Calculated properties

Q: What does DFT-HSE06 give for SnGeSi2 [I-42d]?
A: The 300 K lattice thermal conductivity (LTC) along a from the Peierls–Boltzmann equation using HSE06 is 59.10 W/m·K, the b-axis lattice thermal conductivity at 300 K (HSE06, phonon BTE) is 59.10 W/m·K, the c-axis lattice thermal conductivity at 300 K from the Boltzmann transport equation with HSE06 is 52.78 W/m·K, the HSE06 BTE mean free path Λ50 at 50% thermal conductivity accumulation at 300 K is 717.3 nm, the mean lattice contribution to the thermal conductivity at 300 K with all elements monoisotopic (Boltzmann equation, HSE06) is 73.00 W/m·K and the τ_4ph⁻¹/τ_tot⁻¹ for heat-carrying phonons at T = 300 K (HSE06, Boltzmann equation) is 9.6 %.